beta-silicon nitride [P6₃/m], Hf_Si–Hf_Si pair, charge -2, atom: Hf with 5 N at 1.99 to 2.75 Å, part of the defect / HSE06 ΔSCF on r2SCAN geometries (remark: such values missed their lab check, which had only other elements; the frozen core may make Hf's shifts 10 to 20% too large) / core-level Hf 4f binding-energy shift (relative to Hf on Si's site at charge 0) -1.94 eV
gas-phase reaction AlMeCl2(AsH3) → AlMeCl2 + AsH3 / a collision-limit estimate on ωB97M(2)//PBE0-D3(BJ) (remark: not checked against measurements; at the collision or kT/h limit) / log10 of an upper bound on the high-pressure rate constant in s⁻¹ (300 °C) 13.1
AlP (aluminium phosphide) [F4̄3m], under [110] uniaxial tensile stress / DFT (r2SCAN) (remark: on a k-mesh that may miss the band edges) / theoretical band gap (at 12.5% tensile strain) 0.82 eV / theoretical band gap (at 15% tensile strain) 0.62 eV / theoretical band gap (at 17.5% tensile strain) 0.43 eV / theoretical band gap (at 20% tensile strain) 0.26 eV / theoretical band gap (at 22.5% tensile strain) 0.00 eV / theoretical band gap (at 25% tensile strain) 0.00 eV
protonolysis reaction Sn(CH₃O)₃Cl(g) + CH₃OH(g) → Sn(CH₃O)₄(g) + HCl(g) / ωB97X-D3(BJ) / Sn-Cl distance (reacting bond in the first reactant) 2.31 Å / Sn-Cl Mayer bond order (reacting bond in the first reactant) 0.97 / Hirshfeld charge on the Sn in the first reactant 0.75 e / H-O distance (reacting bond in the second reactant) 0.96 Å / H-O Mayer bond order (reacting bond in the second reactant) 0.98
W-O bond breaking by HBr(aq) in WO₃ modeled as a WO₂(OH)-OWO₂OH cluster, 3 additional explicit water molecules, 1 M preassociated etchant, incoming ligand binds to the metal first / ωB97M-V/SMD//B3LYP-D4 (remark: this method missed its lab check; includes the metal's uptake of water; the metal may hold too few waters; forms with a further bridge, which can be much lower, were left out) / electronic energy of the first transition state relative to the separated reactants (W-Br forms) -88.8 kJ/mol / electronic energy of the first intermediate relative to the separated reactants (with the bond whole and a new group other than water on the metal) -114.5 kJ/mol / electronic energy of the second transition state relative to the separated reactants (2 H transfers) -50.2 kJ/mol / electronic energy of the second intermediate relative to the separated reactants (with the bond whole and a new group other than water on the metal) -95.7 kJ/mol / electronic energy of the third transition state relative to the separated reactants (W-O breaks) -61.7 kJ/mol
non-crystalline In–Ga–Zn oxide with [In]:[Ga]:[Zn] = 4:1:1, O atom (neighbours Zn at 1.96 Å (which has 4 O), In at 2.13 Å (5 O), In at 2.16 Å (4 O), In at 2.24 Å (5 O); 2.76 Å from the defect) at an O vacancy holding one H (charge +1; as H on metal; the missing O was bonded to 3 In; nearest metals In at 2.1 Å, In at 2.2 Å, In at 2.2 Å, In at 3.0 Å and In at 3.5 Å) / DFT (r2SCAN) (remark: not checked against measurements; a learned potential made the glass; without the cell's charged background, about 0.2 eV higher per unit of positive charge; with the core hole its sign may differ) / initial-state O 1s binding-energy shift (relative to its element's mean in the defect-free film) 1.06 eV / initial-state O 1s binding-energy shift (relative to the same atom without the defect) 0.44 eV
theta-Al2O3 [C2/m], Mg on Al's site, charge 0, spin 1/2, on the Al site with 6 O at a mean 1.93 Å, about C1 symmetry, nucleus: O with 3 Al at 1.77 to 1.89 Å, 3.08 Å from the atom with the most spin / r2SCAN on HSE06 geometries (remark: HSE06, which gave the structure, may spread the hole too far; in a test radical the isotropic part was over 25% off the all-electron value) / isotropic ¹⁷O hyperfine coupling a -5.55 MHz / axial ¹⁷O hyperfine coupling b (A∥ = a + 2b) -6.32 MHz
monoclinic hafnium dioxide, point defect Os_Hf, charge +2, spin 1, about C1 symmetry, nucleus: O with 1 Os at 1.93 Å and 2 Hf at 2.17 to 2.19 Å, 1.93 Å from the atom with the most spin / r2SCAN on HSE06 geometries (remark: in a test radical the isotropic part was over 25% off the all-electron value) / isotropic ¹⁷O hyperfine coupling a -11.7 MHz / axial ¹⁷O hyperfine coupling b (A∥ = a + 2b) -10.3 MHz